First-principles data

β-PbF2 (111) surface, ligand transfer F* + HCl → Cl* + HF, which hands Cl to a top Pb atom (originally bonded to 7 F), lateral cell area of 1.35 nm² by r2SCAN+rVV10 (remark: may include a rearrangement of the surface; other bonds change too) → length of the Cl–Pb bond formed in the reaction, in the product geometry 3.04 Å